With r2SCAN+rVV10, we obtain for Sr3TaSb3O (space group Pnma) a bulk modulus B of 37 GPa. With r2SCAN+D4, we obtain for SiSe2 (space group P21/c) a bulk modulus B of 14 GPa. Calculations on Y4PtZn (space group F-43m) with r²SCAN yield a bulk modulus B of 62 GPa. With r²SCAN, we obtain for MgCdSi2As4 (space group I-4) a bulk modulus B of 67 GPa. With r2SCAN+rVV10, we obtain for AgCuGa2Te2Se2 (space group C2) a bulk modulus B of 59 GPa. Calculations on LaZnPO (space group P4/nmm) with r2SCAN+rVV10 yield a bulk modulus B of 83 GPa. Calculations on RhSb (space group Pnma) with r²SCAN yield a bulk modulus B of 147 GPa. With r2SCAN+rVV10, we obtain for CaPt3Ge (space group P4mm) a bulk modulus B of 145 GPa. Calculations on CuZn2TeO6 (space group Ibca) with r2SCAN+U yield a bulk modulus B of 163 GPa. Calculations on Mn6Ni16As7 (space group Fm-3m) with r²SCAN yield a bulk modulus B of 172 GPa. Calculations on Cu3Ga3SiSe8 (space group P-4) with r²SCAN yield a bulk modulus B of 58 GPa. Calculations on LaAuCd (space group P-62m) with r²SCAN yield a bulk modulus B of 74 GPa. Calculations on Co2Ge3O8 (space group Pmn21) with r²SCAN yield a bulk modulus B of 173 GPa. Calculations on Sc5Pt4Ge6 (space group Immm) with r²SCAN yield a bulk modulus B of 131 GPa. Calculations on Na2MnSiO4 (space group Pc) with r²SCAN yield a bulk modulus B of 79 GPa. With r2SCAN+U, we obtain for VO (space group Pmmn) a bulk modulus B of 180 GPa. Calculations on As8S3 (space group R-3m) with r2SCAN+D4 yield a bulk modulus B of 31 GPa. With r²SCAN, we obtain for BaSiTeO6 (space group P312) a bulk modulus B of 117 GPa. Calculations on Ho3As2S (space group Immm) with r2SCAN+rVV10 yield a bulk modulus B of 93 GPa. Calculations on CdGa10O16 (space group R3m) with r²SCAN yield a bulk modulus B of 186 GPa. Calculations on Sc4ZnS2 (space group I4/mmm) with r²SCAN yield a bulk modulus B of 86 GPa. With r²SCAN, we obtain for BaCr2O4 (space group Pmmn) a bulk modulus B of 129 GPa. With r²SCAN, we obtain for Y2Ni3 (space group Cmce) a bulk modulus B of 106 GPa. With r²SCAN, we obtain for PaV3O6 (space group R3) a bulk modulus B of 167 GPa. With r²SCAN, we obtain for KAg4In8 (space group I4/mmm) a bulk modulus B of 51 GPa. Calculations on In2BiSe (space group P21/c) with r2SCAN+rVV10 yield a bulk modulus B of 29 GPa. Calculations on Sc2GaSn3 (space group I41/amd) with r²SCAN yield a bulk modulus B of 72 GPa. Calculations on Ac2SnTe (space group I41/amd) with r2SCAN+rVV10 yield a bulk modulus B of 48 GPa. With r2SCAN+rVV10, we obtain for SnGeSe2 (space group Pmc21) a bulk modulus B of 30 GPa. With r2SCAN+U, we obtain for Zn3CoFe8O16 (space group Cm) a bulk modulus B of 185 GPa. Calculations on ErCu4Ge2 (space group P42/mnm) with r²SCAN yield a bulk modulus B of 123 GPa. With GGA-PBEsol, we obtain for half-Heusler NbCoSb (space group F-43m) a bulk modulus B of 175 GPa.